Simulation summary

InGaCl6, sheet | MGGAC | electron affinity χ 3.6 eV
LaCrS₃ [Pnma] | PBEsol+SOC | maximum spin magnetic moment on a single atom 2.867 Bohr magnetons | maximum absolute site-resolved orbital moment m_orb 0.021 Bohr magnetons
LaGa₂Al₂ [I4/mmm], germanium substituting for aluminum (Ge_Al), 25% Ge doping | DFT (r2SCAN) | cell parameter a 4.308 Å | lattice parameter c 11.06 Å | mean distance between the dopant and its 4 nearest neighbours 2.654 Å | lattice volume change on a per-atom basis 1.216 %
Sn4GeS4Se6 [Cm], sheet, 2 layers | MS0 | ionization potential (IP) 6.3 eV